Computed values

The Si_i defect in 4H-silicon carbide (P6_3mc) (N↑ − N↓ equivalent to 1 μB at q = +3 and 0 μB at q = +2) was studied in HSE06 (remark: one charge is never the lowest (negative U)), where its transition level above valence band (+3/+2) equals 0.87 eV and its transition level below conduction band (+3/+2) equals 2.27 eV.

Within PBEsol, the band of the Hf-Cl stretch of Cl bonded to Hf (mixed with the torsion of OH bonded to Si; one mode per cell) at the reacting site after the step O-H* + HfCl4 → O-HfCl3* + HCl on a-SiO2 with 4.1 surface OH sites per nm² (cell area 1.5 nm²) (remark: such values missed their lab check in r2SCAN+rVV10; one small patch, and a learned potential made the glass; the product may have lower forms) is found to have a harmonic wavenumber of 392 cm-1.

The band of the Si-B stretch of BH2 bonded to Si (mixed with the motion of the slab's own bonds; one mode per cell) at the reacting site after the step BH3(g) → BH2* + H* (at two bonded surface atoms (bare Si and bare Si)) on Si(110) covered with hydrogen except at the reacting site (cell area 1.3 nm²) was studied in PBEsol (remark: not checked against measurements; the product may have lower forms; rough, from few k-points), where its infrared intensity (per cell, summed over both in-plane directions) equals 25 km/mol.

Within r2SCAN+rVV10, Ni substituting for Si at the coincidence interface of Pnma NiSi(010) with two sheets of graphene (1 antisite per 1.13 nm² of interface, 4:21 coincidence of surface cells, twist angle 12.6°, in-plane strains of 2.4% and 1% in graphene) (remark: the same calculation in r2SCAN missed its lab check; an idealized interface, with no sites tried inside the graphene) is found to have a Rice-Wang change in the work of separation per antisite atom (negative if embrittling) (antisite atom on the NiSi fracture surface) of 0.03 eV and a change in the work of separation per area (antisite atom on the NiSi fracture surface) of 0.00 J/m².

Within transition-state theory on CCSD(T)//PBE0-D3(BJ), the gas-phase reaction TiCl3(NHiPr) → TiCl3(NH2) + propene (remark: not checked against measurements) is found to have a log10 of the high-pressure rate constant in s⁻¹ (200 °C) of -16.3, a log10 of the high-pressure rate constant in s⁻¹ (300 °C) of -10.9 and a log10 of the high-pressure rate constant in s⁻¹ (400 °C) of -7.1.

Within HSE06-D3(BJ)//r2SCAN+rVV10, the reaction H* + H* → H2(g) (recombinative desorption) at the two atoms of one dimer (Ge-H and Ge-H) on otherwise clean Si(001)-2×1, with its top two layers of Ge (2.36 nm² surface cell) (remark: not checked against measurements; other bonds change too; the surface rearranged as it relaxed) is found to have a reaction energy (to the separated products) of 1.18 eV, a reaction energy (to the adsorbed products, before desorption) of 1.06 eV and a desorption energy of the gaseous product of 0.11 eV.

Within TASK on r2SCAN geometries, the extrinsic-type stacking fault on the (111) plane of indium(III) antimonide (F-43m) (spacing between periodic images d = 49 Å) (remark: not checked against measurements; a shift away from the gap comes only from the repetition) is found to have a calculated band gap narrowing of -0.002 eV, a valence band edge relative to the perfect crystal's of 0.009 eV and a conduction band edge relative to the perfect crystal's of 0.011 eV.

Within RPBE, the P_Si defect in rhodium silicide (Pnma) (remark: not checked against measurements) is found to have a formation energy relative to that of P's most stable site (extreme Rh-rich limit, where a native defect costs no energy) of 0.00 eV, a formation energy relative to that of P's most stable site (extreme Si-rich limit, where a native defect costs no energy) of 0.00 eV and a formation energy relative to that of P's most stable site (chemical potentials midway between their two extremes) of 0.00 eV.

Within detailed balance with unit sticking on rev-vdW-DF2, CF4 adsorbed on the Ir(111) surface (remark: this method missed its lab check on binding energies) is found to have a log10 of the desorption rate constant in s⁻¹ (200 °C) of 13.4, a log10 of the desorption rate constant in s⁻¹ (300 °C) of 13.5 and a log10 of the desorption rate constant in s⁻¹ (400 °C) of 13.5.

wurtzite AlN alloyed with La at 16.7% of cation sites, with La filling contiguous (0001) planes in turn (stress-free Al40La8N48 supercell, coherent polarization reversal via the layered hexagonal structure) was studied in r2SCAN (remark: not checked against measurements), where its switching barrier equals 391.6 meV per formula unit, its energy of the reversed state relative to the start, with the dopants left in place equals 0.1 meV per formula unit and its spontaneous polarization (half the charge switched along c) equals 120.7 μC/cm².

The reaction HfCl4 → HfCl3* + Cl* at a full inhibitor layer of ethanethiol (bound by EtSH → C2H5S* + ½ H2; 6.3 per nm²) on bare Ru(0001) (1.57 nm² cell, gas at 10 Pa) was studied in transition-state theory on rev-vdW-DF2//r2SCAN+rVV10 (remark: not checked against measurements; a higher saddle may lie on the way; from a constrained structure, not a true saddle; the inhibitors move aside, over an unknown barrier; with estimated vibrations), where its log10 of the net rate per site in s⁻¹, ignoring competing reactions (150 °C) equals -35.3, its log10 of the net rate per site in s⁻¹, ignoring competing reactions (250 °C) equals -28.7 and its log10 of the net rate per site in s⁻¹, ignoring competing reactions (350 °C) equals -24.4.

Within r2SCAN with semicore states, an In atom (bonded to 5 O at 2.07 to 2.24 Å) in melt-quenched amorphous InGaZnO4 (quench rate 3 K/ps) (quenched structure 1, no defects) (remark: such values missed their lab check, which had only other elements; a learned potential made the glass) is found to have a quadrupole coupling C_Q of ¹¹⁵In of -158 MHz.

Within rev-vdW-DF2//r2SCAN+rVV10, the reaction O(surface) + 2 HF(g) → 2 F(surface) + H2O(g) on fluorinated rutile SnO2(110) surface with 4.7 terminal and 4.7 bridging F atoms per nm², in which 1.6 O atoms per nm² are then each replaced by 2 F (1.29 nm² surface cell) (remark: not checked against measurements; a rebuilt layer, which a real surface needn't reach; sensitive to the slab's thickness) is found to have a mean reaction energy (from zero up to this coverage) of 0.02 eV and a mean reaction energy (from 0.8 per nm² up to this coverage) of -0.05 eV.

gaseous GaMe2(NEtMe)⁻ (doublet, anion of: (ethylmethylamido)dimethylgallium) was studied in ωB97X-D3(BJ) (remark: the ion is at best metastable), where its zero-point energy equals 4.892 eV.

Within HSE06 (partly with r2SCAN force constants) + T-matrix and Boltzmann transport, Bi on Al's site in alpha-Al2O3 (R-3c) (neutral, 1e20 defects/cm³, 300 K, relaxation-time approximation) (remark: the same calculation in r2SCAN missed its lab check; may not be converged in the phonon mesh) is found to have a phonon frequency (below which 50% of the heat is carried) of 5.4 THz and a phonon mean free path (below which 50% of the heat is carried) of 26 nm.

Within RPBE//rev-vdW-DF2, a (0 1 0)-oriented scandium monosilicide surface (Cmcm) (outer planes as cut: Si/Si/Sc/Sc at depths of 0.0/1.6/2.2/4.4 Å, axes: 4.0 × 9.9 × 3.7 Å) (remark: not checked against measurements) is found to have a surface energy (at mid-range chemical potentials) of 2.26 J/m2.

Within LAK on r2SCAN geometries, an O atom (bonded to 2 In and 2 Zn; 3.39 Å from the defect) at an O vacancy holding two H (charge 0; as two H on metals; the missing O was bonded to 2 In and 2 Zn; nearest metals In at 2.1 Å, Zn at 2.2 Å, Zn at 2.3 Å, In at 2.3 Å and Zn at 3.3 Å) in amorphous In-Zn oxide (In:Zn = 2:1) (remark: such values missed their lab check; a learned potential made the glass) is found to have a quadrupole coupling C_Q of ¹⁷O of 2.84 MHz.

a regular Hf-O bond near the interface of HfO2/nitrided SiO2 on Si(001) (1.1 Å into the amorphous SiO2 from interface 2, the first interface of SiO2 with HfO2, total charge 0, reaction: Hf-O + H2O → Hf-OH + H-O) was studied in r2SCAN (remark: one path at one site in one model; the end is hardly a minimum; not checked against measurements), where its reaction energy (final less initial state) equals 2.12 eV.

the reaction ScCl3* + AlI2* → AlClI2* + ScCl2* on the Al/Sc-terminated Al3Sc(111) surface was studied in RPBE//rev-vdW-DF2 (remark: this method puts whole depositions too far uphill), where its reaction energy (each species adsorbed separately) equals 0.65 eV.

The Sb_Hf defect in zircon-type hafnium orthosilicate (charge -1, atom: Sb with 8 O at 2.24 to 2.42 Å, part of the defect) was studied in HSE06 ΔSCF on r2SCAN geometries (remark: such values missed their lab check, which had only other elements), where its core-level Sb 3d binding-energy shift (relative to Sb on Hf's site at charge +1) equals -2.88 eV.

a substrate-free ZrO2 film 6 cation layers thick, cut parallel to the (001) plane of the tetragonal P42/nmc crystal (reference cell for hkl: 3.6 × 3.6 × 5.2 Å, adsorbate loading per face: 2 HF per 26 Å²) was studied in r2SCAN+rVV10 (remark: not checked against measurements; it may have no barrier to the lower form; only metastable), where its surface stress along the cell's 5.08 Å edge (positive if tensile) equals -2.08 N/m, its surface stress perpendicular to the cell's 5.08 Å edge (positive if tensile) equals -2.07 N/m and its magnitude of the shear surface stress along the cell's 5.08 Å edge equals 0.05 N/m.

Within ωB97M-V/C-PCM//B3LYP-D4 with no outer waters, the aqueous equilibrium [Fe(H2O)6]³⁺ + C2H7NO ⇌ [Fe(C2H7NO)(H2O)5]³⁺ + H2O (ligand, in any protonation state: ethanolamine) (remark: the same calculation in ωB97M-V/SMD missed its lab check) is found to have a log10 of the binding constant at 25 °C of 17.3.

Interstitial C in BN (F-43m) (in the lowest form on its migration path) was studied in HSE06 (remark: not checked against measurements), where its lowest principal value of the elastic dipole (positive if it expands the crystal) (charge +2, Fermi level at the valence band top) equals 13.9 eV, its middle principal value of the elastic dipole (positive if it expands the crystal) (charge +2, Fermi level at the valence band top) equals 22.7 eV and its highest principal value of the elastic dipole (positive if it expands the crystal) (charge +2, Fermi level at the valence band top) equals 45.3 eV.

A C atom (bonded to H, 2 C and Ru; C-C 1.42 to 1.43 Å, C-Ru 2.22 Å; one of 3 alike) of intact adsorbed Ru(EtCp)2 on clean (110)-oriented RuAl surface (adsorption density 1.00 nm⁻²) was studied in r2SCAN ΔSCF on r2SCAN+rVV10 geometries (remark: not checked against measurements; partly dissociated, with a bond stretched by over 18%; at best metastable, as a reacted form is lower; a charge-transfer final state, so the main line may lie higher), where its core-level C 1s binding-energy shift (relative to C bonded to H, 2 C and Ru in gaseous Ru(EtCp)2, 1.43, 1.43 and 2.18 Å from its heavy neighbours, after adding the adsorbate-free surface's work function) equals -0.26 eV and its final-state (screening) part of the C 1s shift (relative to C bonded to H, 2 C and Ru in gaseous Ru(EtCp)2, 1.43, 1.43 and 2.18 Å from its heavy neighbours, after adding the adsorbate-free surface's work function) equals -2.11 eV.

Within PBE0-D3(BJ)//ωB97X-D3(BJ), the gas-phase dissociation Ga(O)H → GaO + H (remark: not checked against measurements) is found to have a bond dissociation energy at 0 K of 2.85 eV.

Within r2SCAN+rVV10, a freestanding HfO2 membrane with (110) faces and 8 cation layers, derived from the polar oIII polymorph (Pca2_1) (polar c axis, +1.5% in-plane biaxial strain, unpassivated) (remark: not checked against measurements) is found to have a polar displacement in the film's middle as a share of the bulk's (along the bulk's direction) of 97 %, a polar displacement of the cations relative to the anions in the film's middle (in-plane magnitude) of 0.264 Å and a polar displacement of the cations relative to the anions in the film's middle (out-of-plane magnitude) of 0.000 Å.

Within PBE0-D3(BJ)//ωB97X-D3(BJ), the fragmentation of gaseous Mo(PF3)3 into Mo(PF3)2 and PF3⁻ upon electron capture (remark: not checked against measurements; a ground state's spin is unsure) is found to have a thermochemical threshold energy at 0 K of 2.93 eV.

the reaction 26 NiSi(s) + Ni(dmap)2(g) → 27/2 Ni2Si(s) + 1/2 Si3N4(s) + SiO2(s) + 10 SiC(s) + 12 H2(g) (dmap: 1-dimethylamino-2-propoxide) was studied in optB88-vdW//rev-vdW-DF2 (remark: this method missed its lab check, putting depositions too far uphill), where its electronic reaction energy equals -8.70 eV, its reaction free energy with each gas at 1 bar (200 °C) equals -17.24 eV, its reaction free energy with each gas at 1 bar (300 °C) equals -18.49 eV and its reaction free energy with each gas at 1 bar (400 °C) equals -19.74 eV.

Within CCSD(T)//PBE0-D3(BJ), the gas-phase reaction ZnMe(NHMe) → ZnHMe + HN=CH2 (remark: not checked against measurements) is found to have an activation enthalpy at 298 K (one step) of 175.1 kJ/mol.

Within RPBE on r2SCAN geometries, W vacancy in amorphous WN (mean of the per-site values) (remark: not checked against measurements; a learned potential made the glass; sites were chosen for an easy hop of the host's atom) is found to have a formation energy (against bulk W) of 0.84 eV.

a 6-atom Al cluster on graphene (lowest form found, unreacted with the surface) was studied in r2SCAN+rVV10 (remark: this method missed its lab check; a larger cell may hold a lower, longer shape; the program warned about an electronic state), where its energy to detach one atom as an isolated adatom equals 2.11 eV.

Within r2SCAN-D4//PBE0-D3(BJ), the gas-phase reaction In(acac)3 → In(acac)2 + acac (acac: acetylacetonato) (remark: not checked against measurements) is found to have a bond dissociation enthalpy at 298 K of 362.2 kJ/mol.